Computed values

Compound  Space group  Functional  Total magnetic moment per atom [Bohr magnetons per atom]
Ca3Br2F4  I4/mmm, #139  HSE06  0.00